Simulation summary

With r2SCAN+rVV10, we obtain for PaOCl in R-3m an average Bader volume of Pa of 20.3 Å^3, an average Bader volume of O of 11.4 Å^3 and an average Bader volume of Cl of 29.9 Å^3. Calculations on BaRhGe in #129 with r2SCAN+rVV10 yield a NN Rh–Ge separation of 2.45 Å and a NN Ba–Ge separation of 3.35 Å. Calculations on ZrCuSiAs in #129 with r2SCAN yield a magnitude of the As quadrupole coupling constant of 77.7 MHz and a highest-frequency As NQR line of 38.9 MHz. With r2SCAN, we obtain for Sr2RhInN in #123 a reflectance trough wavelength of 740 nm and a reflectance at the dip of 61 %.